First-principles data

| Crystal | Space group | System | Method | Result |
|---|---|---|---|---|
| SbSn5Y8 | I-4 | Sn-119 Mossbauer data | r²SCAN | average Mössbauer isomer shift (IS) referenced to CaSnO3 or SnO2 1.82 mm/s |
| Co2In3Ti3 | P-62m | - | r²SCAN | number of electrons in occupied 5p states per In atom 2.4; occupied In 5p band center relative to the Fermi level -3.20 eV |
| Ga4Ir3NiY2 | P-4m2 | - | r²SCAN | number of electrons in occupied 4d states per Y atom 1.9; occupied Y 4d band center relative to the Fermi level -2.96 eV; number of electrons in occupied 3d states per Ni atom 8.8; occupied Ni 3d band center relative to the Fermi level -1.88 eV; number of electrons in occupied 5d states per Ir atom 8.1; occupied Ir 5d band center relative to the Fermi level -2.83 eV |
| Nb12AlSn3 | Pmmm | - | r²SCAN | single-crystal elastic constant C44 31.6 GPa; single-crystal elastic constant C55 30.0 GPa; single-crystal elastic constant C66 29.7 GPa |